Calculated properties

formula; symmetry; system; method; remark; γ_surf [J m⁻²]
orthorhombic Mg5SSe4 (010) surface; Immm; 8.1 Å thick film; PBEsol; -; 0.44
tetragonal BaAu2Ga2 (100) surface; I4/mmm; 6.8 Å thick film; WC; doubtful: it includes the strain energy of another functional's geometry; 0.95
Au2Ag; Cmcm; (100) surface, 6.1 Å film; PET-OMAD-S (machine-learned potential); -; 1.21
tetragonal BaNbRhAs2 (100) surface; I-4m2; 8.2 Å thick film; PBEsol; -; 1.22
tetragonal Cu2ZnCl4 (101) surface; I-42m; 9.5 Å thick film; HSE06; -; 0.07
tetragonal Sc6C2Bi3 (101) surface; I4/mmm; 4.3 Å thick film; r2SCAN; -; 0.97
Cs4KAu5; P4/mmm; (110) surface, 5.9 Å film; HSE06; doubtful: it includes the strain energy of another functional's geometry; 0.13
hexagonal ScNbC2 (11-20) surface; P6_3/mmc; 6.4 Å thick film; PET-MAD-S 1.6 (machine-learned potential); -; 2.61
orthorhombic La6AgIn5 (100) surface; Cmmm; 8.2 Å thick film; r2SCAN; -; 0.83
tetragonal Y3Cu (110) surface; P4/mmm; 12.2 Å thick film; r2SCAN+SOC; doubtful: it includes the strain energy of another functional's geometry; 1.01
Ag2In3Bi; Fmm2; (110) surface, 4.9 Å film; PBEsol; -; 0.56
tetragonal KAgSe (100) surface; P4/nmm; 8.9 Å thick film; r2SCAN+D3(BJ)-ATM; -; 0.50
TaNb3Ru4; P4/mmm; (110) surface, 10.7 Å film; PBEsol; -; 2.56
monoclinic Be2ZnSe3 (010) surface; Cc; 16.9 Å thick film; BEEF-vdW; doubtful: it includes the strain energy of another functional's geometry; 0.47
tetragonal SrLa5In4 (110) surface; P4/mmm; 5.5 Å thick film; optPBE-vdW; doubtful: it includes the strain energy of another functional's geometry; 0.74
trigonal Sc3NiAu2 (10-10) surface; P-3m1; 12.1 Å thick film; BLYP; doubtful: it includes the strain energy of another functional's geometry; 0.86